Relaxed structures from a DFT study of P on C's site at the Si core of the basal 90° Shockley partial in SiC (P63mc)

They can include metastable forms and reference structures, such as a clean host or a free molecule. Learned potentials proposed many of the starting structures, and made any amorphous part.

The defect in the dipole's cell (C447PSi448, charge +1), relaxed in r2SCAN:
896
Lattice="19.5527 -20.1928 -1.5565 17.7566 20.1928 1.5522 0 0 12.3107" pbc="T T T"
Si 8.974 -2.385 -0.185
C 8.889 -5.502 -0.063
C 17.588 -17.962 -0.012
Si 19.381 -17.34 -0.008
C 19.46 -15.448 -0.01
Si 15.953 -14.782 -0.01
Si 21.249 -14.824 -0.011
C 15.975 -12.897 -0.011
C 21.285 -12.923 -0.014
Si 14.21 -12.266 -0.011
Si 19.515 -12.287 -0.012
Si 24.854 -12.316 -0.021
C 14.205 -10.396 -0.012
C 19.52 -10.396 -0.012
C 24.864 -10.404 -0.016
Si 12.43 -9.784 -0.014
Si 17.742 -9.763 -0.011
Si 23.081 -9.764 -0.013
Si 28.433 -9.771 -0.017
C 12.411 -7.912 -0.019
C 17.718 -7.872 -0.011
C 23.069 -7.855 -0.011
C 28.442 -7.84 -0.011
Si 8.882 -7.349 -0.035
Si 14.17 -7.279 -0.012
Si 19.486 -7.243 -0.011
Si 24.849 -7.219 -0.012
Si 30.237 -7.221 -0.021
C 14.128 -5.403 -0.01
C 19.432 -5.352 -0.009
C 24.814 -5.31 -0.009
C 30.264 -5.302 -0.027
Si 10.643 -4.885 -0.02
Si 5.409 -4.811 -0.021
Si 15.872 -4.747 -0.008
Si 21.195 -4.711 -0.011
Si 26.597 -4.674 0.002
Si 32.087 -4.696 -0.012
C 10.653 -3.054 -0.01
C 5.492 -2.925 -0.019
C 15.771 -2.856 -0.001
C 21.08 -2.814 -0.014
C 32.165 -2.787 -0.015
C 26.526 -2.747 0.047
Si 13.986 -2.253 0.002
Si 3.793 -2.238 0.011
Si 19.258 -2.199 -0.007
Si 24.612 -2.136 0.001
Si 30.382 -2.114 -0.028
C 13.783 -0.366 0.026
C 19.05 -0.313 -0.003
C 36.018 -0.303 -0.004
C 4.059 -0.346 0.072
Si 5.936 0.243 0.123
Si 11.989 0.229 0.07
Si 27.055 0.652 0.162
Si 9.406 0.204 1.201
C 8.072 -3.027 1.362
Si 25.055 0.544 1.382
C 8.969 2.095 1.412
C 20.238 -17.98 1.535
C 22.123 -15.467 1.529
C 16.813 -15.427 1.529
Si 23.923 -14.854 1.522
Si 18.593 -14.805 1.528
C 13.329 -12.872 1.529
C 18.626 -12.91 1.527
C 23.955 -12.942 1.521
Si 16.861 -12.275 1.528
Si 22.18 -12.299 1.525
C 11.549 -10.404 1.527
C 16.86 -10.394 1.527
C 22.189 -10.4 1.526
C 27.54 -10.414 1.521
Si 9.772 -9.801 1.524
Si 15.085 -9.772 1.527
Si 20.407 -9.765 1.527
Si 25.759 -9.765 1.524
C 9.764 -7.939 1.511
C 15.062 -7.89 1.525
C 20.387 -7.865 1.528
C 25.758 -7.842 1.528
Si 11.529 -7.321 1.526
Si 16.822 -7.255 1.528
Si 22.161 -7.234 1.528
Si 27.546 -7.207 1.533
C 6.257 -5.454 1.516
C 11.508 -5.461 1.529
C 16.77 -5.37 1.531
C 22.112 -5.338 1.529
C 27.55 -5.276 1.543
Si 8.029 -4.875 1.457
Si 13.24 -4.784 1.529
Si 18.522 -4.727 1.53
Si 23.883 -4.693 1.531
Si 29.401 -4.695 1.531
C 2.891 -2.871 1.542
C 13.166 -2.895 1.54
C 18.409 -2.834 1.532
C 23.767 -2.794 1.533
C 29.455 -2.797 1.531
Si 6.374 -2.357 1.526
Si 11.395 -2.309 1.525
Si 16.605 -2.216 1.54
Si 21.927 -2.181 1.531
Si 33.123 -2.175 1.529
C 21.688 -0.296 1.53
C 33.371 -0.279 1.507
Si 19.885 0.328 1.539
Si 35.178 0.339 1.528
Si 30.128 0.483 1.517
C 14.381 2.178 1.549
C 19.723 2.22 1.541
Si 5.186 2.795 1.544
Si 10.753 2.756 1.514
Si 16.151 2.822 1.545
Si 21.464 2.866 1.539
Si 31.894 2.927 1.544
C 5.251 4.696 1.535
C 10.689 4.659 1.53
C 16.067 4.712 1.542
C 21.396 4.75 1.545
C 31.934 4.8 1.544
Si 7.059 5.305 1.508
Si 12.47 5.314 1.538
Si 17.836 5.356 1.542
C 7.078 7.226 1.526
C 12.444 7.225 1.54
C 17.798 7.251 1.543
C 23.118 7.285 1.547
C 28.426 7.331 1.544
Si 10.655 7.849 1.537
Si 16.012 7.869 1.542
Si 21.34 7.89 1.544
Si 26.65 7.925 1.549
C 10.659 9.769 1.54
C 16.007 9.764 1.543
C 21.328 9.766 1.542
C 26.644 9.782 1.539
Si 14.23 10.4 1.543
Si 19.557 10.397 1.543
Si 24.866 10.388 1.54
C 14.252 12.308 1.546
C 19.572 12.287 1.545
C 24.865 12.254 1.535
Si 16.042 12.928 1.547
Si 21.347 12.9 1.542
C 16.097 14.823 1.55
C 21.39 14.781 1.543
Si 17.895 15.449 1.55
Si 27.576 -2.38 1.575
C 11.155 -0.42 1.591
C 1.35 -0.317 1.552
C 16.388 -0.331 1.557
Si 3.158 0.302 1.568
Si 14.567 0.285 1.582
C 3.358 2.194 1.551
C 30.112 2.339 1.556
C 24.912 2.39 1.555
Si 26.66 3.006 1.61
C 26.667 4.855 1.579
Si 23.143 5.409 1.552
Si 28.429 5.471 1.55
C 18.008 17.346 1.556
Si 16.262 17.994 1.553
C 6.747 -0.522 1.758
P 28.101 -0.267 1.76
C 8.278 -0.526 2.471
Si 8.809 -2.356 2.905
Si 8.882 -7.336 3.045
C 8.878 -5.477 3.02
Si 10.617 -4.829 3.049
Si 24.666 -2.136 3.043
C 24.429 -0.243 2.992
C 30.847 -0.235 3.047
Si 22.549 0.36 3.045
Si 7.944 2.718 2.971
C 7.956 4.64 3.025
C 17.584 -17.962 3.069
Si 19.377 -17.339 3.072
C 19.457 -15.447 3.068
Si 15.959 -14.774 3.069
Si 21.246 -14.823 3.067
C 15.98 -12.892 3.068
C 21.284 -12.922 3.065
Si 14.212 -12.269 3.07
Si 19.513 -12.287 3.067
Si 24.856 -12.317 3.058
C 14.207 -10.399 3.067
C 19.519 -10.396 3.067
C 24.866 -10.405 3.063
Si 12.432 -9.789 3.065
Si 17.741 -9.765 3.067
Si 23.081 -9.765 3.065
Si 28.433 -9.77 3.063
C 12.417 -7.923 3.059
C 17.717 -7.873 3.067
C 23.07 -7.855 3.067
C 28.442 -7.839 3.073
Si 14.172 -7.28 3.063
Si 19.485 -7.244 3.068
Si 24.85 -7.22 3.068
Si 30.237 -7.22 3.077
C 14.131 -5.404 3.064
C 19.431 -5.354 3.069
C 24.817 -5.313 3.069
C 30.265 -5.302 3.088
Si 5.41 -4.817 3.065
Si 15.871 -4.745 3.07
Si 21.193 -4.713 3.069
Si 26.6 -4.675 3.097
Si 32.092 -4.702 3.075
C 5.498 -2.94 3.073
C 10.575 -2.935 3.055
C 15.768 -2.853 3.076
C 21.074 -2.819 3.069
C 26.541 -2.751 3.103
C 32.181 -2.801 3.079
Si 3.788 -2.248 3.081
Si 13.977 -2.246 3.084
Si 19.256 -2.2 3.072
Si 30.414 -2.119 3.075
C 13.697 -0.365 3.139
C 3.976 -0.35 3.111
C 19.041 -0.316 3.071
C 36.01 -0.301 3.079
Si 5.769 0.24 3.146
Si 0.514 0.322 3.095
Si 17.241 0.312 3.084
Si 32.602 0.369 3.071
C 6.071 2.131 3.067
C 11.662 2.12 3.085
C 17.068 2.205 3.081
C 22.354 2.246 3.08
C 32.724 2.265 3.081
Si 2.494 2.83 3.094
Si 13.452 2.782 3.088
Si 18.821 2.844 3.077
Si 24.064 2.937 3.104
Si 34.502 2.878 3.08
Si 29.299 3.028 3.106
C 13.377 4.681 3.08
C 18.74 4.731 3.08
C 24.03 4.805 3.102
C 29.308 4.868 3.086
Si 9.76 5.276 3.064
Si 15.156 5.335 3.081
Si 20.497 5.376 3.082
Si 25.778 5.459 3.11
Si 31.08 5.452 3.085
C 9.759 7.205 3.074
C 15.122 7.238 3.081
C 20.462 7.263 3.082
C 25.769 7.319 3.092
Si 7.979 7.857 3.068
Si 13.334 7.858 3.081
Si 18.682 7.879 3.081
Si 23.991 7.91 3.086
Si 29.312 7.929 3.083
C 13.333 9.765 3.082
C 18.672 9.766 3.082
C 23.982 9.774 3.08
Si 11.554 10.413 3.081
Si 16.899 10.399 3.082
Si 22.21 10.394 3.081
C 11.569 12.338 3.084
C 16.919 12.297 3.084
C 22.216 12.272 3.08
Si 13.368 12.946 3.084
Si 18.7 12.918 3.084
Si 23.99 12.871 3.074
C 13.413 14.849 3.086
C 18.755 14.808 3.087
Si 20.541 15.428 3.085
Si 15.226 15.465 3.088
C 15.331 17.365 3.09
Si 18.916 17.979 3.096
Si 11.819 0.22 3.186
C 27.539 2.421 3.179
Si 27.869 0.677 3.709
Si 8.341 0.214 4.293
C 8.058 -3.006 4.495
Si 30.02 0.558 4.515
C 8.797 2.081 4.502
C 20.237 -17.978 4.609
C 22.122 -15.465 4.604
C 16.809 -15.432 4.608
Si 23.923 -14.852 4.597
Si 18.59 -14.807 4.608
C 13.323 -12.884 4.608
C 18.625 -12.912 4.606
C 23.954 -12.941 4.597
Si 16.86 -12.277 4.608
Si 22.179 -12.299 4.603
C 11.55 -10.405 4.604
C 16.86 -10.395 4.607
C 22.19 -10.398 4.605
C 27.539 -10.415 4.599
Si 9.773 -9.801 4.599
Si 15.085 -9.77 4.606
Si 20.408 -9.763 4.605
Si 25.76 -9.763 4.603
C 9.765 -7.941 4.584
C 15.061 -7.888 4.604
C 20.39 -7.862 4.606
C 25.759 -7.839 4.607
Si 11.528 -7.318 4.589
Si 16.822 -7.255 4.606
Si 22.165 -7.229 4.606
Si 27.545 -7.198 4.616
C 6.257 -5.46 4.597
C 11.506 -5.455 4.582
C 16.769 -5.37 4.608
C 22.12 -5.33 4.607
C 27.535 -5.264 4.631
Si 8.021 -4.866 4.556
Si 13.246 -4.795 4.603
Si 18.521 -4.727 4.608
Si 23.894 -4.679 4.607
Si 29.338 -4.617 4.61
C 2.894 -2.865 4.622
C 13.18 -2.916 4.612
C 18.407 -2.834 4.611
C 23.801 -2.771 4.598
C 29.336 -2.627 4.606
Si 11.414 -2.363 4.625
Si 6.378 -2.298 4.609
Si 16.606 -2.216 4.615
Si 21.94 -2.176 4.601
Si 33.136 -2.175 4.613
C 1.365 -0.317 4.643
C 16.401 -0.331 4.622
C 21.692 -0.295 4.575
C 33.382 -0.281 4.62
Si 14.591 0.288 4.639
Si 19.885 0.328 4.598
Si 35.179 0.339 4.624
Si 25.1 0.392 4.609
C 3.372 2.188 4.635
C 14.396 2.181 4.622
C 19.717 2.22 4.615
C 24.956 2.292 4.635
C 30.16 2.407 4.631
Si 10.683 2.684 4.598
Si 5.206 2.781 4.628
Si 16.158 2.825 4.619
Si 21.457 2.867 4.616
Si 31.912 2.952 4.625
C 10.656 4.618 4.609
C 5.258 4.686 4.615
C 16.071 4.714 4.619
C 21.392 4.752 4.62
C 31.948 4.818 4.621
Si 7.066 5.291 4.587
Si 12.453 5.294 4.615
Si 17.838 5.357 4.619
Si 23.136 5.423 4.628
Si 28.427 5.463 4.636
C 7.081 7.219 4.604
C 12.436 7.214 4.617
C 17.799 7.252 4.62
C 23.113 7.294 4.625
C 28.426 7.325 4.625
Si 10.653 7.85 4.614
Si 16.014 7.87 4.619
Si 21.337 7.893 4.622
Si 26.65 7.924 4.628
C 10.658 9.769 4.618
C 16.007 9.765 4.621
C 21.326 9.769 4.62
C 26.643 9.78 4.617
Si 14.23 10.402 4.621
Si 19.556 10.398 4.621
Si 24.867 10.39 4.617
C 14.252 12.31 4.623
C 19.571 12.287 4.622
C 24.866 12.258 4.612
Si 16.042 12.929 4.623
Si 21.346 12.899 4.62
C 16.097 14.824 4.626
C 21.389 14.78 4.622
Si 17.895 15.45 4.627
C 18.007 17.349 4.633
Si 16.259 17.994 4.631
Si 27.378 -2.079 4.678
C 6.596 -0.403 4.688
Si 3.186 0.297 4.668
Si 26.654 3.012 4.697
C 26.658 4.858 4.658
C 11.024 -0.533 4.835
C 26.858 -0.246 4.881
C 9.483 -0.554 5.513
Si 8.974 -2.385 5.97
C 17.587 -17.964 6.145
Si 19.379 -17.341 6.148
C 19.459 -15.449 6.146
Si 15.944 -14.791 6.146
Si 21.248 -14.825 6.145
C 15.971 -12.902 6.145
C 21.285 -12.923 6.142
Si 14.208 -12.269 6.145
Si 19.514 -12.288 6.144
Si 24.854 -12.315 6.135
C 14.205 -10.398 6.143
C 19.52 -10.396 6.144
C 24.865 -10.403 6.141
Si 12.429 -9.784 6.142
Si 17.742 -9.764 6.144
Si 23.083 -9.761 6.143
Si 28.434 -9.77 6.14
C 12.411 -7.913 6.136
C 17.719 -7.872 6.145
C 23.074 -7.849 6.145
C 28.444 -7.841 6.147
Si 8.882 -7.349 6.12
Si 14.17 -7.279 6.143
Si 19.487 -7.242 6.145
Si 24.855 -7.208 6.145
Si 30.236 -7.213 6.138
C 8.889 -5.501 6.092
C 14.128 -5.403 6.146
C 19.432 -5.352 6.146
C 24.826 -5.293 6.15
C 30.261 -5.291 6.134
Si 10.643 -4.884 6.136
Si 5.41 -4.811 6.134
Si 15.871 -4.747 6.148
Si 21.195 -4.71 6.145
Si 32.085 -4.693 6.144
C 10.653 -3.054 6.146
C 5.492 -2.926 6.137
C 21.079 -2.814 6.141
C 32.167 -2.785 6.14
Si 19.258 -2.198 6.147
Si 30.382 -2.11 6.132
C 19.049 -0.313 6.148
C 24.22 -0.261 6.106
C 30.668 -0.217 6.096
Si 22.475 0.351 6.129
Si 32.522 0.375 6.136
C 11.689 2.121 6.141
Si 7.955 2.721 6.09
C 7.96 4.643 6.125
Si 9.761 5.28 6.144
Si 7.979 7.857 6.146
Si 26.614 -4.632 6.188
C 15.771 -2.856 6.154
C 26.561 -2.697 6.246
Si 13.986 -2.253 6.157
Si 3.793 -2.238 6.166
Si 24.633 -2.12 6.166
C 13.783 -0.365 6.181
C 4.059 -0.346 6.227
C 36.021 -0.304 6.155
Si 11.989 0.229 6.225
Si 0.51 0.323 6.17
Si 17.234 0.312 6.163
C 6.102 2.14 6.184
C 17.065 2.204 6.161
C 22.34 2.247 6.151
C 32.709 2.26 6.16
C 27.512 2.352 6.231
Si 2.491 2.833 6.168
Si 13.464 2.794 6.152
Si 18.82 2.842 6.157
Si 24.055 2.942 6.157
Si 34.494 2.872 6.162
Si 29.27 2.957 6.185
C 13.382 4.688 6.155
C 18.739 4.729 6.158
C 24.024 4.809 6.16
C 29.293 4.826 6.171
Si 15.159 5.338 6.156
Si 20.497 5.375 6.16
Si 31.067 5.433 6.163
Si 25.775 5.46 6.187
C 9.76 7.208 6.152
C 15.124 7.24 6.158
C 20.462 7.263 6.16
C 25.766 7.321 6.17
Si 13.335 7.857 6.155
Si 18.681 7.879 6.16
Si 23.99 7.911 6.164
Si 29.311 7.929 6.161
C 13.335 9.763 6.158
C 18.672 9.766 6.16
C 23.982 9.775 6.157
Si 11.557 10.408 6.159
Si 16.898 10.399 6.16
Si 22.209 10.394 6.159
C 11.576 12.326 6.164
C 16.919 12.298 6.162
C 22.216 12.272 6.158
Si 13.371 12.944 6.164
Si 18.7 12.919 6.162
Si 23.99 12.869 6.153
C 13.419 14.847 6.168
C 18.755 14.809 6.164
Si 20.541 15.431 6.163
Si 15.229 15.464 6.167
C 15.338 17.363 6.17
Si 18.918 17.98 6.176
Si 5.936 0.243 6.278
Si 27.144 0.537 6.582
Si 9.406 0.204 7.356
C 8.073 -3.027 7.518
Si 8.029 -4.875 7.612
Si 25.049 0.538 7.571
C 8.969 2.095 7.568
C 20.239 -17.98 7.689
C 22.123 -15.467 7.685
C 16.81 -15.431 7.684
Si 23.923 -14.853 7.677
Si 18.589 -14.807 7.683
C 13.326 -12.878 7.684
C 18.624 -12.912 7.682
C 23.954 -12.942 7.676
Si 16.859 -12.278 7.682
Si 22.18 -12.298 7.68
C 11.549 -10.405 7.682
C 16.86 -10.396 7.682
C 22.19 -10.397 7.681
C 27.54 -10.414 7.677
Si 9.772 -9.801 7.679
Si 15.085 -9.772 7.682
Si 20.408 -9.763 7.683
Si 25.76 -9.762 7.679
C 9.764 -7.939 7.667
C 15.062 -7.891 7.68
C 20.389 -7.863 7.684
C 25.761 -7.838 7.683
Si 11.529 -7.321 7.681
Si 16.822 -7.255 7.683
Si 22.164 -7.23 7.683
Si 27.549 -7.199 7.688
C 6.257 -5.454 7.671
C 11.508 -5.461 7.684
C 16.769 -5.37 7.686
C 22.114 -5.334 7.684
C 27.557 -5.276 7.7
Si 13.24 -4.784 7.684
Si 18.522 -4.726 7.685
Si 23.885 -4.684 7.685
Si 29.385 -4.661 7.688
C 2.892 -2.871 7.697
C 13.166 -2.895 7.696
C 18.408 -2.833 7.687
C 23.767 -2.788 7.685
C 29.456 -2.761 7.689
Si 6.374 -2.357 7.681
Si 11.395 -2.309 7.681
Si 16.605 -2.216 7.695
Si 21.926 -2.178 7.684
Si 33.124 -2.174 7.685
C 11.155 -0.42 7.747
C 1.352 -0.318 7.708
C 16.388 -0.33 7.711
C 21.674 -0.295 7.679
C 33.372 -0.281 7.664
Si 3.159 0.302 7.724
Si 14.566 0.285 7.737
Si 19.879 0.328 7.691
Si 35.175 0.337 7.684
Si 29.939 0.399 7.685
C 3.358 2.193 7.707
C 14.381 2.178 7.704
C 19.719 2.221 7.695
C 30.088 2.292 7.716
C 24.903 2.393 7.708
Si 5.187 2.795 7.7
Si 10.753 2.756 7.67
Si 16.151 2.822 7.7
Si 21.459 2.868 7.694
Si 31.866 2.9 7.702
C 5.251 4.696 7.691
C 10.689 4.659 7.685
C 16.067 4.713 7.697
C 21.392 4.751 7.7
C 31.923 4.783 7.7
C 26.662 4.854 7.729
Si 7.059 5.305 7.663
Si 12.47 5.314 7.694
Si 17.836 5.356 7.697
Si 23.14 5.41 7.706
Si 28.424 5.468 7.705
C 7.078 7.227 7.681
C 12.445 7.225 7.695
C 17.798 7.251 7.698
C 23.116 7.287 7.703
C 28.425 7.329 7.699
Si 10.656 7.849 7.692
Si 16.012 7.869 7.698
Si 21.338 7.891 7.7
Si 26.65 7.927 7.704
C 10.659 9.768 7.697
C 16.007 9.764 7.699
C 21.328 9.767 7.698
C 26.644 9.784 7.694
Si 14.23 10.4 7.699
Si 19.557 10.397 7.699
Si 24.866 10.389 7.696
C 14.252 12.308 7.702
C 19.572 12.288 7.7
C 24.865 12.254 7.69
Si 16.042 12.928 7.702
Si 21.347 12.9 7.697
C 16.097 14.823 7.705
C 21.39 14.782 7.698
Si 17.895 15.449 7.705
C 18.008 17.346 7.712
Si 16.262 17.994 7.709
Si 27.661 -2.102 7.76
Si 26.655 3.002 7.758
C 6.747 -0.522 7.913
C 28.169 -0.244 7.895
C 8.278 -0.526 8.626
Si 8.809 -2.356 9.061
C 24.364 -0.246 9.143
Si 7.944 2.717 9.126
C 17.584 -17.963 9.221
Si 19.376 -17.34 9.225
C 19.457 -15.448 9.222
Si 15.955 -14.777 9.223
Si 21.246 -14.823 9.221
C 15.978 -12.894 9.223
C 21.283 -12.922 9.219
Si 14.211 -12.27 9.223
Si 19.513 -12.288 9.221
Si 24.856 -12.317 9.212
C 14.207 -10.4 9.222
C 19.519 -10.396 9.221
C 24.866 -10.404 9.217
Si 12.432 -9.789 9.22
Si 17.741 -9.765 9.221
Si 23.083 -9.762 9.22
Si 28.434 -9.769 9.218
C 12.417 -7.923 9.215
C 17.717 -7.873 9.222
C 23.074 -7.85 9.222
C 28.444 -7.84 9.226
Si 8.882 -7.336 9.201
Si 14.172 -7.28 9.218
Si 19.485 -7.243 9.222
Si 24.855 -7.209 9.221
Si 30.236 -7.213 9.23
C 8.878 -5.477 9.175
C 14.131 -5.404 9.219
C 19.43 -5.353 9.224
C 24.827 -5.296 9.22
C 30.262 -5.291 9.239
Si 5.41 -4.817 9.22
Si 10.617 -4.829 9.204
Si 15.871 -4.745 9.225
Si 21.192 -4.712 9.222
Si 32.09 -4.699 9.23
Si 26.616 -4.634 9.223
C 5.498 -2.94 9.228
C 10.575 -2.935 9.211
C 15.768 -2.852 9.232
C 21.072 -2.819 9.221
C 32.183 -2.801 9.236
C 26.565 -2.698 9.224
Si 3.788 -2.248 9.236
Si 13.977 -2.246 9.24
Si 19.254 -2.199 9.226
Si 24.666 -2.128 9.192
Si 30.416 -2.111 9.226
C 19.037 -0.315 9.226
C 36.013 -0.303 9.231
C 30.823 -0.245 9.179
Si 0.515 0.321 9.249
Si 17.239 0.312 9.239
Si 22.523 0.358 9.197
Si 32.573 0.364 9.211
C 6.072 2.13 9.223
C 11.662 2.12 9.241
C 17.067 2.205 9.236
C 22.346 2.247 9.235
C 32.716 2.257 9.234
Si 2.494 2.83 9.248
Si 13.452 2.782 9.244
Si 18.819 2.845 9.233
Si 34.494 2.874 9.233
Si 29.28 3.008 9.247
C 7.956 4.64 9.181
C 13.377 4.681 9.235
C 18.739 4.731 9.236
C 29.301 4.857 9.239
Si 9.76 5.276 9.22
Si 15.156 5.335 9.237
Si 20.497 5.376 9.238
Si 31.073 5.443 9.238
C 9.759 7.205 9.229
C 15.122 7.238 9.237
C 20.462 7.263 9.238
C 25.767 7.322 9.244
Si 7.979 7.857 9.224
Si 13.334 7.858 9.236
Si 18.682 7.879 9.237
Si 23.99 7.911 9.241
Si 29.311 7.927 9.238
C 13.333 9.766 9.238
C 18.672 9.766 9.237
C 23.982 9.775 9.235
Si 11.554 10.414 9.236
Si 16.899 10.399 9.238
Si 22.209 10.394 9.236
C 11.57 12.341 9.24
C 16.919 12.297 9.24
C 22.216 12.273 9.236
Si 13.368 12.948 9.239
Si 18.701 12.918 9.24
Si 23.99 12.871 9.229
C 18.755 14.808 9.242
C 13.413 14.851 9.241
Si 20.541 15.428 9.24
Si 15.226 15.466 9.243
C 15.332 17.365 9.245
C 13.697 -0.365 9.294
C 3.976 -0.35 9.266
Si 5.769 0.24 9.302
Si 11.819 0.22 9.342
C 27.528 2.383 9.3
Si 24.057 2.938 9.253
C 24.026 4.807 9.256
Si 25.775 5.462 9.257
Si 18.916 17.979 9.251
Si 27.876 0.567 9.579
Si 8.341 0.214 10.448
Si 29.974 0.545 10.635
C 9.765 -7.941 10.739
Si 11.527 -7.318 10.744
C 11.506 -5.455 10.737
Si 8.021 -4.866 10.711
C 8.058 -3.006 10.651
C 23.795 -2.777 10.745
C 21.678 -0.296 10.732
Si 25.066 0.383 10.723
C 8.797 2.081 10.658
Si 7.066 5.291 10.743
C 20.237 -17.978 10.763
C 22.122 -15.465 10.759
C 16.811 -15.43 10.762
Si 23.922 -14.852 10.752
Si 18.591 -14.807 10.762
C 13.325 -12.88 10.763
C 18.625 -12.912 10.761
C 23.954 -12.941 10.751
Si 16.861 -12.276 10.761
Si 22.179 -12.299 10.757
C 11.55 -10.404 10.759
C 16.86 -10.394 10.761
C 22.189 -10.398 10.758
C 27.539 -10.415 10.753
Si 9.773 -9.802 10.754
Si 15.085 -9.77 10.76
Si 20.408 -9.763 10.76
Si 25.759 -9.763 10.756
C 15.061 -7.888 10.759
C 20.389 -7.863 10.761
C 25.759 -7.839 10.76
Si 16.822 -7.254 10.761
Si 22.164 -7.23 10.76
Si 27.544 -7.198 10.762
C 6.257 -5.461 10.753
C 16.769 -5.37 10.763
C 22.118 -5.331 10.76
C 27.534 -5.263 10.769
Si 13.246 -4.796 10.758
Si 18.522 -4.727 10.763
Si 23.892 -4.682 10.755
Si 29.338 -4.617 10.763
C 2.894 -2.865 10.777
C 13.181 -2.916 10.767
C 18.407 -2.834 10.766
C 29.333 -2.627 10.763
Si 11.414 -2.363 10.781
Si 6.378 -2.298 10.764
Si 16.607 -2.216 10.771
Si 21.935 -2.177 10.753
Si 33.135 -2.176 10.764
Si 27.372 -2.082 10.813
C 6.596 -0.403 10.843
C 1.365 -0.318 10.798
C 16.401 -0.331 10.778
C 33.382 -0.283 10.756
Si 3.186 0.297 10.823
Si 14.592 0.288 10.795
Si 19.878 0.328 10.756
Si 35.178 0.339 10.771
C 3.372 2.188 10.79
C 14.396 2.181 10.778
C 19.716 2.22 10.771
C 24.954 2.287 10.784
C 30.146 2.395 10.776
Si 10.684 2.684 10.753
Si 5.207 2.781 10.783
Si 16.158 2.825 10.775
Si 21.455 2.867 10.772
Si 31.901 2.943 10.773
Si 26.655 3.013 10.805
C 10.656 4.618 10.765
C 5.258 4.686 10.77
C 16.071 4.714 10.774
C 21.392 4.751 10.777
C 31.944 4.813 10.776
C 26.657 4.858 10.796
Si 12.453 5.294 10.771
Si 17.838 5.357 10.775
Si 23.136 5.422 10.783
Si 28.426 5.462 10.784
C 7.081 7.219 10.759
C 12.437 7.214 10.772
C 17.799 7.252 10.776
C 23.114 7.294 10.78
C 28.426 7.325 10.779
Si 10.654 7.85 10.769
Si 16.014 7.87 10.775
Si 21.337 7.893 10.777
Si 26.65 7.923 10.782
C 10.659 9.768 10.773
C 16.007 9.765 10.776
C 21.327 9.769 10.775
C 26.643 9.78 10.772
Si 14.231 10.402 10.776
Si 19.556 10.398 10.776
Si 24.867 10.39 10.773
C 14.252 12.31 10.778
C 19.571 12.287 10.778
C 24.866 12.258 10.767
Si 16.042 12.929 10.779
Si 21.346 12.899 10.776
C 16.097 14.824 10.781
C 21.389 14.78 10.777
Si 17.895 15.45 10.782
C 18.008 17.349 10.789
Si 16.26 17.994 10.786
C 26.841 -0.247 10.87
C 11.024 -0.533 10.991
C 9.483 -0.554 11.668
C 24.215 -0.277 12.248
C 30.691 -0.214 12.226
Si 7.955 2.721 12.245
Si 0.508 0.323 12.324
Si 17.235 0.311 12.321
Si 22.471 0.346 12.281
Si 32.541 0.375 12.269
C 6.102 2.14 12.339
C 11.689 2.121 12.296
C 17.065 2.204 12.317
C 22.344 2.243 12.306
C 32.713 2.263 12.311
Si 2.491 2.833 12.323
Si 13.464 2.794 12.308
Si 18.82 2.842 12.314
Si 24.06 2.94 12.309
Si 34.498 2.874 12.313
Si 29.28 2.973 12.318
C 7.96 4.643 12.28
C 13.382 4.688 12.31
C 18.74 4.729 12.314
C 24.028 4.805 12.315
C 29.297 4.836 12.324
Si 9.761 5.28 12.299
Si 15.159 5.338 12.311
Si 20.498 5.374 12.316
Si 31.071 5.439 12.315
Si 25.78 5.453 12.337
C 9.76 7.208 12.306
C 15.124 7.24 12.313
C 20.462 7.262 12.316
C 25.769 7.316 12.324
Si 7.979 7.857 12.301
Si 13.335 7.857 12.31
Si 18.682 7.879 12.315
Si 23.992 7.909 12.319
Si 29.312 7.929 12.315
C 13.335 9.763 12.313
C 18.672 9.765 12.315
C 23.983 9.773 12.313
Si 11.557 10.408 12.312
Si 16.898 10.399 12.315
Si 22.21 10.393 12.314
C 11.576 12.326 12.315
C 16.919 12.298 12.317
C 22.217 12.271 12.313
Si 13.371 12.944 12.318
Si 18.701 12.918 12.317
Si 23.991 12.868 12.308
C 13.419 14.846 12.322
C 18.755 14.809 12.32
Si 20.541 15.43 12.319
Si 15.229 15.464 12.321
C 15.338 17.363 12.326
Si 18.918 17.98 12.331
C 27.51 2.421 12.358
